Computed values

According to r²SCAN with a full core hole, an O atom (neighbours Ga at 1.93 Å (which has 4 O), In at 2.10 Å (5 O), Zn at 2.23 Å (4 O), In at 2.28 Å (5 O)) in low-density a-InGaZnO₄ model with ρ = 5.24 g·cm⁻³ (no defects, quench #4, broadening = 1 eV, energy calibrated to expt. ZnO peak) (remark: not checked against measurements; a learned potential made the glass) has an O K-edge XANES peak height (absolute cross section, peak 1 of 4) of 1.23 Mb, an O K-edge XANES peak height (absolute cross section, 2nd of 4 peaks) of 0.75 Mb, a σ_peak (O K-edge XAS, peak 3 of 4) of 0.57 Mb and a σ_peak (O K-edge, peak 4 of 4) of 0.53 Mb.